Formula; Symmetry; Functional; Result; measured
monoclinic bismuth manganese trioxide; C2/c; r2SCAN+U; "density ρ 8.30 g/cm³; ΔE vs. competing phases 23 meV/atom"; BiMnO3 (perovskite): density 8.43 g/cm³ (from unit-cell volume)
B2 CaCd; Pm-3m; DFT-r2SCAN; "density ρ 4.56 g/cm³; ΔE vs. competing phases -41 meV/atom; cohesive energy 1.96 eV per atom; total density of states (TDOS) at E_F 0.59 per eV per atom"; -
CsGdCoO3; Cmcm; r2SCAN+U; "density ρ 5.91 g/cm³; ΔE vs. competing phases 32 meV/atom"; -
As2Te2Se; R-3m; r2SCAN+rVV10; "density ρ 6.01 g/cm³; ΔE vs. competing phases -1 meV/atom; cohesive energy 2.80 eV per atom"; -